Simulation summary

At the r2SCAN level, RhLaSi3 (space group I4mm) (on the lattice of LaRhGe3) shows a calculated band gap Eg of 0.00 eV. Measurements on unstrained RhLaSi3 (tI10 (BaNiSn3 type), I4mm) find a band gap of 0 eV (a metal, no gap).
According to PBEsol+SOC, SnKP (space group P6_3mc) has a calculated band gap Eg of 0.86 eV.